{"compound": "Cu₆CSe", "space_group": "P6̄m2", "method": "GGA-PBEsol", "enthalpy of formation [eV atom⁻¹]": 0.55}